Computed values

r2SCAN+U gives MnCs₂Br₂Cl₄ [I4/mmm, no. 139] an average volume per atom of 31.7 Å³/atom.

hybrid DFT (HSE06) gives AlK₂RbF₆ [Fm-3m, no. 225] an average volume per atom of 17.3 Å³/atom.

DFT (r2SCAN) gives Ca₃Li [P4/mmm, no. 123] an average volume per atom of 37.8 Å³/atom.

r2SCAN+rVV10 gives SnCsBr₂Cl [Pnma, no. 62] an average volume per atom of 36.5 Å³/atom.

DFT (r2SCAN) gives TiBa₂O₃ [Immm, no. 71] an average volume per atom of 17.8 Å³/atom.

r2SCAN+rVV10 gives Na2Sr2AsCl3 [R-3m] an average volume per atom of 26.6 Å³/atom.

r2SCAN+rVV10 predicts that Nd2BC [C2/m] has an average volume per atom of 21.8 Å³/atom.

DFT (r2SCAN) gives PbRbO₂ [R-3m, no. 166] an average volume per atom of 18.2 Å³/atom.

r2SCAN+rVV10 gives SrKCl₃ [R3c, no. 161] an average volume per atom of 32.5 Å³/atom.

r2SCAN+rVV10 predicts that Na₂SeI₆ [R-3, no. 148] has an average volume per atom of 36.2 Å³/atom.

DFT (r2SCAN) gives AgCrK₄As₃ [P2₁/m, no. 11] an average volume per atom of 30.9 Å³/atom.

HSEsol predicts that SbI₃Cl₆ [C2/m, no. 12] has an average volume per atom of 41.2 Å³/atom.

DFT (r2SCAN) predicts that Y2ScRhSe6 [P21/c] has an average volume per atom of 22.8 Å³/atom.

hybrid DFT (HSE06) gives AlCa₂AsO₆ [P2₁/c, no. 14] an average volume per atom of 10.0 Å³/atom.

r2SCAN+rVV10 predicts that CoLi₂S₂ [I-4m2, no. 119] has an average volume per atom of 16.4 Å³/atom.

r2SCAN+rVV10 predicts that PrNaCs₂I₆ [Fm-3m, no. 225] has an average volume per atom of 46.7 Å³/atom.

DFT (r2SCAN) gives Bi₂Pt₂Li₃Na [Amm2, no. 38] an average volume per atom of 18.1 Å³/atom.

r2SCAN+U gives TiAlAc₂O₆ [I4/mmm, no. 139] an average volume per atom of 12.3 Å³/atom.

DFT (r2SCAN) predicts that PbNaCsTe₂ [I-4m2, no. 119] has an average volume per atom of 42.2 Å³/atom.

DFT (PBE) gives VCrH [P4/nmm] an average volume per atom of 9.2 Å³/atom.

r2SCAN+U predicts that FeOF [P21/c] has an average volume per atom of 11.0 Å³/atom.

DFT (PBEsol) gives Rh₅MnTi₂B₂ [P4/mbm, no. 127] an average volume per atom of 12.4 Å³/atom.

DFT (r2SCAN) predicts that Cu₃BO₃ [R-3c, no. 167] has an average volume per atom of 11.7 Å³/atom.

DFT (PBE) gives MgKAs [P4/nmm, no. 129] an average volume per atom of 27.4 Å³/atom.